Computed values

K2AgCoH6(11-20) (space group P-3m1), 11.2 Å thick film; r2SCAN+rVV10; VBM depth below vacuum: 3.75 eV
ordered Ba0.5Sr0.5MnF6 (space group R-3m); DFT (LDA) (remark: doubtful: it includes the strain energy of another functional's geometry); ΔH_mix relative to SrMnF6 (R-3m) and BaMnF6 (R-3m): 0.805 meV/atom
RhAsS(010) (space group Pca21), 5.8 Å thick film; DFT (LDA); VBM depth below vacuum: 5.14 eV
RaGa2Br6 (space group R3); r2SCAN+D3(BJ)+SOC; cell volume per atom: 36.9 Å3/atom
MnPd4Zn3 (space group Pmmm); r2SCAN+rVV10; net magnetization: 0.59 Bohr magnetons per atom
MoRh4(110) (space group I4/m), 12.8 Å thick film; DFT-PBEsol; electronic density of states near the Fermi level (within about 0.2 eV): 1.220 states/eV per atom
LaHf2Ir2(100) (space group I4/mmm), 6.7 Å thick film; DFT-r2SCAN; specific surface energy: 1.77 J/m2
La2NiTiO6 (space group P21/c), (010) surface, 5.5 Å film; PBEsol+DMFT; max. long-lived d moment (PM state): 1.852 Bohr magnetons; maximum equal-time d-shell moment: 1.900 Bohr magnetons